Formula  Case  Theory  Remark  Result
ZrO2(-111) (monoclinic, clean surface)  surface Zr atom (bonded to 6 O, and to F of the adsorbate; 1.3 Å below the adsorbate-free surface's top heavy atom; one of 2 alike) beside intact adsorbed BF3, coverage 0.75 per nm²  HSE06 ΔSCF on r2SCAN+rVV10 geometries  its lab check passed, but had no case like this; less sure for a transition metal in a compound  Zr 3d5/2 binding energy shift relative to the substrate peak 0.23 eV
hydroxyl-covered (0001) face of alpha-Al2O3 bearing 15.3 bridged OH groups per square nanometre  Zr atom (in Cl2Zr; bonded to 2 Cl, and to 3 O of the surface) of the adsorbed product of the step O-H* + O-ZrCl3* → (O)2ZrCl2* + HCl (earlier: ZrCl4 binds at O-H and loses Cl as HCl), coverage 0.73 per nm²  r2SCAN ΔSCF on r2SCAN+rVV10 geometries  not checked against measurements; the product may have lower forms; less sure for a transition metal in a compound  Zr 3d5/2 binding energy shift relative to Zr bonded to 4 Cl in gas-phase ZrCl4 -3.42 eV; Zr 3d5/2 initial-state shift vs. Zr bound to 4 Cl in ZrCl4(g) -2.66 eV; Zr 3d5/2 core-level shift minus its initial-state part, relative to Zr bonded to 4 Cl in gas-phase ZrCl4 -0.76 eV
hydroxylated wurtzite ZnO(0001), with 5.6 bridging OH per nm²  Zr atom (in C9H17N2Zr; bonded to 2 N and 5 C, and to 2 O of the surface) of the adsorbed product of the step O-H* + ZrCp(NMe2)3 → O-Zr(C5H5)(NMe2)2* + HNMe2, coverage 0.92 per nm²  r2SCAN ΔSCF on r2SCAN+rVV10 geometries  not checked against measurements; the slab has an unscreened polarization field; the product may have lower forms; less sure for a transition metal in a compound  Zr 3d5/2 core-level binding-energy shift relative to Zr bonded to 3 N and 5 C in gaseous ZrCp(NMe2)3 -1.60 eV; initial-state part of the Zr 3d5/2 shift (relative to Zr bonded to 3 N and 5 C in gaseous ZrCp(NMe2)3) -0.82 eV; final-state (screening) part of the Zr 3d5/2 shift (relative to Zr bonded to 3 N and 5 C in gaseous ZrCp(NMe2)3) -0.78 eV
(0001)-oriented β-Si3N4 with surface concentrations of 6.0 × 10¹⁴ NH2/cm² and 6.0 × 10¹⁴ NH/cm²  Zr atom (in a molecule with no bond to the surface; bonded to 4 N) of intact adsorbed Zr(NEtMe)4, coverage 0.67 per nm²  PBEsol ΔSCF on r2SCAN+rVV10 geometries  not checked against measurements; less sure for a transition metal in a compound  core-level Zr 3d5/2 binding-energy shift (relative to Zr bonded to 4 N in gaseous Zr(NEtMe)4) -0.57 eV
α-quartz SiO2(10-10) with 7.6 vicinal ≡Si-OH per nm²  Zr atom (bonded to 4 Cl, and to O of the surface) of intact adsorbed ZrCl4, coverage 0.76 per nm²  r2SCAN ΔSCF on r2SCAN+rVV10 geometries  not checked against measurements; less sure for a transition metal in a compound  Zr 3d5/2 binding energy shift relative to Zr bonded to 4 Cl in gas-phase ZrCl4 -0.91 eV; Zr 3d5/2 initial-state shift vs. Zr bound to 4 Cl in ZrCl4(g) -0.18 eV; Zr 3d5/2 core-level shift minus its initial-state part, relative to Zr bonded to 4 Cl in gas-phase ZrCl4 -0.73 eV
a-HfO2 functionalized with OH at 6.7 groups/nm²  Zr atom (in C9H17N2Zr; bonded to 2 N and 5 C, and to 2 O of the surface) of the adsorbed product of the step O-H* + ZrCp(NMe2)3 → O-Zr(C5H5)(NMe2)2* + HNMe2, coverage 0.84 per nm²  HSE06 ΔSCF on r2SCAN+rVV10 geometries  not checked against measurements; one small patch, and a learned potential made the glass; the product may have lower forms; less sure for a transition metal in a compound  Zr 3d5/2 core-level binding-energy shift relative to Zr bonded to 3 N and 5 C in gaseous ZrCp(NMe2)3 0.03 eV